First-principles data

At the DFT-LDA level, AlGa2B2As5 (space group P1, No. 1) (remark: doubtful: it includes the strain energy of another functional's geometry) shows a ΔE relative to the Cm ordered structure (42% unlike pairs) of -2.651 meV/atom.
According to HSEsol, MgZn3Se4 (space group Cc) (remark: doubtful: it includes the strain energy of another functional's geometry) has a ΔE relative to the Cm ordered structure (42% unlike pairs) of -1.456 meV/atom.